Formula	Case	Theory	Remark	Result
amorphous Ga-Zn oxide (Ga:Zn = 2:1)	Ga atom (bonded to 4 O; to 5 O without the defect; 3.43 Å from the defect) at interstitial H (charge +1; as a hydroxyl; nearest metals Ga at 2.5 Å, Ga at 2.6 Å, Ga at 2.7 Å, Zn at 2.9 Å and Ga at 2.9 Å)	HSE06 on r2SCAN geometries	such values missed their lab check; a learned potential made the glass; includes a lasting rearrangement of the glass	⁷¹Ga QCC (C_Q) 10.4 MHz
a-InGaZnO (In:Ga:Zn = 1:4:1)	Ga atom (bonded to 4 O at 1.80 to 1.92 Å), melt-quench model no. 4, without defects	r2SCAN	such values missed their lab check; a learned potential made the glass	⁷¹Ga QCC (C_Q) -19.2 MHz; ηQ 0.75
amorphous Ga-Zn oxide (Ga:Zn = 1:2)	Ga atom (bonded to 4 O; 2.56 Å from the defect) at interstitial H (charge -1; as a hydroxyl; nearest metals Zn at 2.4 Å, Ga at 2.6 Å, Zn at 2.6 Å, Ga at 2.6 Å and Zn at 3.0 Å)	r2SCAN	such values missed their lab check; a learned potential made the glass; metals trap two of the electrons, and in HSE06 such forms are almost never as stable as charge +1	⁷¹Ga QCC (C_Q) 17.2 MHz; ηQ 0.50
a-InGaZnO (In:Ga:Zn = 2:3:1)	Ga atom (bonded to 4 O at 1.85 to 1.87 Å), melt-quench model no. 4, without defects	r2SCAN	such values missed their lab check; a learned potential made the glass; the sign means little, as η is near 1	⁷¹Ga QCC (C_Q) 11.9 MHz; ηQ 0.99
Ga₂O₃ in the amorphous phase	Ga atom (bonded to 4 O; 3.90 Å from the defect) at an O vacancy with one H 2.6 Å away (charge -1; as H on metal; the missing O was bonded to 4 Ga; the metals nearest to the vacant site are Ga at 1.5 Å, Ga at 1.8 Å, Ga at 2.3 Å, Ga at 2.3 Å and Ga at 3.3 Å)	r2SCAN	such values missed their lab check; a learned potential made the glass; metals trap two of the electrons	⁷¹Ga QCC (C_Q) -20.2 MHz; ηQ 0.11
a-InGaZnO (In:Ga:Zn = 3:2:1)	Ga atom (bonded to 5 O; to 4 O without the defect; 2.61 Å from the defect) at interstitial H (charge +1; as a hydroxyl; nearest metals Ga at 2.5 Å, In at 2.6 Å, Ga at 2.6 Å, In at 2.7 Å and In at 2.8 Å)	HSE06 on r2SCAN geometries	such values missed their lab check; a learned potential made the glass; the sign means little, as η is near 1	⁷¹Ga QCC (C_Q) -7.3 MHz
amorphous In-Ga-O with In:Ga = 1:2	Ga atom (bonded to 4 O and 1 H; to 4 O without the defect; 1.89 Å from the defect) at interstitial H (charge -1; as H on metal; nearest metals Ga at 1.5 Å, Ga at 1.9 Å, Ga at 2.8 Å, In at 3.0 Å and Ga at 3.1 Å)	LAK on r2SCAN geometries	such values missed their lab check; a learned potential made the glass; usually not the lowest form at this charge	⁷¹Ga QCC (C_Q) 19.1 MHz
a-InGaZnO (In:Ga:Zn = 1:3:6)	Ga atom (bonded to 4 O; 3.86 Å from the defect) at interstitial H (charge -1; as a hydroxyl; nearest metals Ga at 2.3 Å, Zn at 2.3 Å, Zn at 2.6 Å, Zn at 2.7 Å and Zn at 2.8 Å)	HSE06 on r2SCAN geometries	such values missed their lab check; a learned potential made the glass; metals trap two of the electrons, and in HSE06 such forms are almost never as stable as charge +1	⁷¹Ga QCC (C_Q) 23.1 MHz
a-InGaZnO (In:Ga:Zn = 1:2:1)	Ga atom (bonded to 5 O; 3.65 Å from the defect) at an O vacancy (charge +2; the missing O was bonded to 2 Ga and 1 Zn; nearest metals Zn at 2.1 Å, Ga at 2.3 Å, Ga at 2.9 Å, Ga at 3.0 Å and Zn at 3.7 Å)	HSE06 on r2SCAN geometries	such values missed their lab check; a learned potential made the glass	⁷¹Ga QCC (C_Q) 13.4 MHz
amorphous In-Ga-O with In:Ga = 1:5	Ga atom (bonded to 4 O at 1.82 to 1.96 Å), melt-quench model no. 5, without defects	r2SCAN	such values missed their lab check; a learned potential made the glass	⁷¹Ga QCC (C_Q) 20.2 MHz; ηQ 0.58
amorphous Ga-Zn oxide (Ga:Zn = 1:1)	Ga atom (bonded to 4 O; 2.72 Å from the defect) at interstitial H (charge -1; as H on metal; nearest metals Ga at 1.5 Å, Zn at 2.1 Å, Ga at 2.7 Å, Zn at 2.9 Å and Ga at 3.1 Å)	LAK on r2SCAN geometries	such values missed their lab check; a learned potential made the glass; usually not the lowest form at this charge; includes a lasting rearrangement of the glass; the sign means little, as η is near 1	⁷¹Ga QCC (C_Q) -11.4 MHz
amorphous Ga-Zn-O with Ga:Zn = 5:1	Ga atom (bonded to 4 O at 1.80 to 1.89 Å) (the 3rd highest in coupling of 3 such), melt-quench model no. 5, without defects	HSE06 on r2SCAN geometries	such values missed their lab check; a learned potential made the glass	⁷¹Ga QCC (C_Q) -32.5 MHz
amorphous In-Ga-O with In:Ga = 1:1	Ga atom (bonded to 4 O; 2.67 Å from the defect) at interstitial H (charge +1; as a hydroxyl; nearest metals Ga at 2.4 Å, Ga at 2.7 Å, In at 2.8 Å, In at 2.8 Å and In at 2.8 Å)	LAK on r2SCAN geometries	such values missed their lab check; a learned potential made the glass	⁷¹Ga QCC (C_Q) 22.2 MHz
a-InGaZnO (In:Ga:Zn = 1:1:2)	Ga atom (bonded to 4 O; 3.89 Å from the defect) at an O vacancy (charge 0; the missing O was bonded to 1 In and 2 Zn; nearest metals Zn at 1.6 Å, Zn at 1.6 Å, In at 2.1 Å, Zn at 2.8 Å and In at 3.0 Å)	r2SCAN	such values missed their lab check; a learned potential made the glass	⁷¹Ga QCC (C_Q) -7.8 MHz; ηQ 0.46
amorphous In-Ga-O with In:Ga = 2:1	Ga atom (bonded to 5 O at 1.84 to 2.08 Å), melt-quench model no. 6, without defects	r2SCAN	such values missed their lab check; a learned potential made the glass	⁷¹Ga QCC (C_Q) 10.2 MHz; ηQ 0.77
a-InGaZnO (In:Ga:Zn = 3:1:1)	Ga atom (bonded to 5 O; 3.81 Å from the defect) at an O vacancy with one H 4.0 Å away (charge -1; as H on metal; the missing O was bonded to 2 In and 2 Zn; the metals nearest to the vacant site are Ga at 1.6 Å, In at 1.6 Å, Zn at 2.1 Å, Ga at 3.2 Å and Zn at 3.4 Å)	r2SCAN	such values missed their lab check; a learned potential made the glass; it may ionize in a larger cell; metals trap two of the electrons, and in HSE06 such forms are almost never as stable as charge +1	⁷¹Ga QCC (C_Q) 13.0 MHz; ηQ 0.49